Calculated properties

When gaseous B(SiH3)3 (name: tris(silyl)borane) is calculated with binary-encounter-Bethe (BEB) theory on Hartree-Fock orbitals with an ωB97M-V threshold (remark: not checked against measurements), the peak total electron-impact ionization cross section is 15.4 Å² and the electron energy at the peak of the ionization cross section is 60 eV.
When the reaction O-Sn(NMe2)3* + H2O + H2O → O-Sn(NMe2)2(OH)* + HNMe2 + H2O (co-reactant's ligand exchange; following O-H* + Sn(NMe2)4 → O-Sn(NMe2)3* + HNMe2; the grafted Sn is bonded to one O of the surface) on α-cristobalite SiO₂(101) with single silanols (one OH per surface Si) at 4.9 per nm² (1.63 nm² cell) is calculated with r2SCAN+rVV10, the length of the new Sn-O bond in the product is 1.96 Å.
We ran ωB97M-V//ωB97X-D3(BJ) on the gas-phase dissociative electron attachment e⁻ + SiMe2(OMe) → SiMe2⁻ + OCH3 (remark: not checked against measurements) and found that its thermochemical threshold energy at 0 K is 3.27 eV.
We ran RPBE//r2SCAN+rVV10 on the reaction O(g) → O(surface) on O-covered Al(110) at a coverage of 1.1 O atoms/nm², starting from the clean surface (0.90 nm² cell) (remark: r2SCAN+rVV10 missed its lab check) and found that its mean reaction energy (from zero up to this coverage) is -6.48 eV.
We ran r2SCAN+rVV10 on SrTiO₃ perovskite with 2 In on Ti sites and 1 oxygen vacancy per 8 f.u. (lowest arrangement found, stress-free, space group P1, pseudocubic axes a ≤ b ≤ c) (remark: not checked against measurements; omits the quantum motion that keeps real SrTiO3 non-polar; includes local shifts around the defects) and found that its mean polar displacement of Ti along a is 0.022 Å, its mean polar displacement of Ti along b is 0.034 Å and its mean polar displacement of Ti along c is 0.078 Å.
When an O atom (neighbours Ga at 1.83 Å (which has 4 O), Ga at 1.91 Å (5 O), Ga at 1.93 Å (6 O)) in Ga₂O₃ (amorphous) (defect-free, quenched sample 2, 1 eV broadening, energy scale calibrated to ZnO's measured peak) is calculated with r2SCAN with half a core hole (remark: such values missed their lab check; a learned potential made the glass), the onset of the O K-edge absorption (where the cross-section reaches 0.25 Mb) is 533.19 eV, the centroid of the O K-edge absorption (over 528 to 548 eV) is 539.38 eV, the peak energy of the O K-edge absorption (1st of 3 peaks) is 535.4 eV, the peak energy of the O K-edge absorption (2nd of 3 peaks) is 538.6 eV and the peak energy of the O K-edge absorption (3rd of 3 peaks) is 541.6 eV.
When initially bare amorphous HfO2, after adsorbing 15.1 HCl per nm² (1.20 nm² cell) is calculated with RPBE//r2SCAN+rVV10 (remark: a rebuilt layer, which a real surface needn't reach; one patch of a glass that a learned potential made), the shift of the vacuum level from the unmodified surface (against the potential deep in the slab) is 1.13 eV.
We ran ωB97M-V/SMD//B3LYP-D4 with 12 explicit outer waters on the aqueous equilibrium [Ru(H2O)6]³⁺ + C4H4O6²⁻ ⇌ [Ru(C4H4O6)(H2O)4]⁺ + 2 H2O (ligand, in any protonation state: L-tartrate) (remark: this method missed its lab check; the method's mean absolute error on like measurements is 1.8 log units) and found that its log10 of the binding constant at 25 °C is 11.4 and its standard Gibbs energy of reaction at 25 °C is -65.2 kJ/mol.
We ran LC-ωPBE-D3(BJ)/SMD//B3LYP-D4 on the aqueous reaction Si(NHSiH₃)(OSiH₃)(OH)-OSiH₃ + H₃O⁺ (acid hydrolysis of the Si-O bond, silicon oxynitride cluster model) (3 further explicit waters, etchant at 1 mol/L, associative path) (remark: this method missed its lab check) and found that its Gibbs energy barrier at 25 °C (largest rise from the reactants or any minimum reached first) is 60.8 kJ/mol and its log10 of the Eyring rate per bond in s⁻¹ (25 °C, 1 mol/L of etchant) is 2.1.
We ran ωB97M-V//r2SCAN+rVV10 on CO adsorbed on amorphous Si2N2O with 1.7 NH2, 3.4 OH and 3.4 NH per nm² (coverage 0.85 per nm², reacted: CH2NO (with NH2 from the surface, on Si)) (remark: not checked against measurements; one small patch, and a learned potential made the glass; the surface is metastable, as it has a lower form; other products may be lower) and found that its reactive adsorption energy from the gas (negative if exothermic) is 0.00 eV.
We ran PBEsol + transition-state theory with r2SCAN vibrations on pentamolybdenum trisilicide in I4/mcm, no. 140 (stoichiometric crystal) (remark: the same calculation in r2SCAN missed its lab check on diffusion in compounds; a lower path may exist) and found that its Arrhenius activation energy at 300 °C of the net-transport (not tracer) diffusivity of Si (along c) is 2.60 eV, its log10 of the net-transport (not tracer) diffusivity of Si in cm²/s at 100 °C (along c) is -36.4, its log10 of the net-transport (not tracer) diffusivity of Si in cm²/s at 300 °C (along c) is -24.3 and its log10 of the net-transport (not tracer) diffusivity of Si in cm²/s at 400 °C (along c) is -20.9.
We ran r2SCAN+rVV10 on InMe3 adsorbed on TiN(111), with a full layer of O in the places of the next N (coverage 1.08 per nm², reacted: split into InC2H6 (on O) and CH3 (on Ti), 1 In-C bond opened) (remark: not checked against measurements; an idealized termination; other products may be lower) and found that its reactive adsorption energy from the gas (negative if exothermic) is -1.43 eV.